Task: estimate the r²SCAN result for a Ga atom (bonded to 5 O at 1.89 to 1.96 Å) in amorphous Ga$_{2}$O$_{3}$ (a-Ga$_{2}$O$_{3}$) (defect-free, quenched sample 5) (remark: such values missed their lab check; a learned potential made the glass).
Answer: C_Q (e²qQ/h) of ⁷¹Ga 20.8 MHz and η (EFG) 0.64

Q: What does r²SCAN give for a Ga atom (bonded to 4 O; 3.95 Å from the defect) at an O vacancy (charge +2; the missing O was bonded to 2 In and 2 Ga; nearest metals In at 2.1 Å, Ga at 2.2 Å, In at 2.2 Å, Ga at 2.5 Å and Ga at 3.7 Å) in amorphous In-Ga-O with In:Ga = 2:1 (remark: such values missed their lab check; a learned potential made the glass)?
A: The C_Q (e²qQ/h) of ⁷¹Ga is 23.4 MHz and the η (EFG) is 0.55.